Calculations on BCSc (P-6m2, #187) with DFT-r2SCAN yield a room-temperature resistivity of 7.6 micro-ohm cm.

Calculations on GeTeZr (P4/nmm, #129) with phonons alone in r²SCAN, at 300 K yield a mean free path of conduction electrons at 300 K with the r2SCAN meta-GGA of 15.6 nm.

With r²SCAN+rVV10, we obtain for Pb2SeTe (R-3m, #166) (remark: without LO-TO splitting) a maximum zone-center phonon frequency (no LO-TO splitting) of 126 cm^-1.

With r²SCAN+rVV10, we obtain for Hg4Nb3S6 (P-62m, #189) a flat-surface solar absorptance of 52 %, a localized surface plasmon resonance quality factor −ε1/ε2 at 633 nm of 0.00, a power reflection coefficient at 633 nm of 39 %, a visible light transmittance of a film 10 nm thick of 53 %, a difference in reflectivity between polarization directions at a wavelength of 633 nm of 27 points and an intermediate-to-maximum principal plasma frequency ratio of 1.

Calculations on AgY (Pm-3m, #221) with PBEsol with the coupling to phonons yield an electronic specific heat coefficient γ of 3.57 mJ/(mol K²).

Calculations on Ba5Ge3 (I4/mcm, #140) with DFT-r2SCAN yield a formation energy of -0.64 eV per atom.

Calculations on HgPS2Se (P-1, #2) with rev-vdW-DF2 yield a volume of 24.6 Å^3/atom.

Calculations on CoGaLa2O6 (P4/m, #83) with r²SCAN+U yield a modulus of elasticity in shear of 115 GPa and an E of 289 GPa.

Calculations on dichlorodioxomolybdenum(VI) (Cmc2_1, #36) with r²SCAN+D4 yield a net magnetization of 0.00 Bohr magnetons per atom.

When CaMgSi2O6 (C2/c) is measured, the density is 3.28 g/cm³. With DFT-r2SCAN, we obtain for diopside (CaMgSi2O6) (C2/c) a crystal density of 3.27 g/cm^3 and an E_coh per atom of 6.21 eV per atom.

Calculations on MgNiAs (F-43m) with DFT-PBEsol yield a ρel-ph (T = 300 K, lowest-resistivity direction) of 15.21 micro-ohm cm, a maximum-to-minimum directional resistivity ratio of 1.00, a resistivity due to phonon scattering at 77 K, calculated with Ziman's formula of 2.44 micro-ohm cm, a temperature coefficient of the phonon-limited resistivity at 300 K of 0.36 % per K, an electron mean free time in the Drude model at 300 K of 9.9 fs and a ħω_p (PBEsol) of 5.71 eV.

With r²SCAN+rVV10, we obtain for Ir2Sn3Te3 (R-3, #148) a volume of 25.8 Å^3/atom.